First-principles data

Q: What does r²SCAN give for the oxygen vacancy next to an aluminum dopant on an yttrium site in bixbyite yttria (charge +2, on the Y site with 6 O at 2.25 to 2.33 Å) (remark: such values missed their lab check, which had only other elements)?
A: The initial-state ΔBE(Y 3d) vs. defect-free crystal (single atom at r = 4.4 Å from defect center) is 0.42 eV.